First-principles data

MgSc2C2 [P-6m2]
functional: MACE-MPA-0 (machine-learned potential)
mean atomic volume: 15.1 Å^3/atom

ditantalum silicide [I4/mcm], (001) plane strained biaxially by +1.5%
functional: PBE
near-Fermi-level density of states (DOS, window half-width ≈ 0.2 eV): 0.561 states/eV per atom